Calculated properties

compound	symmetry	system	functional	calculated direct gap E_g,dir [eV]
KNaPH	P3m1	(11-20) surface, 7.4 Å film	LDA	0.551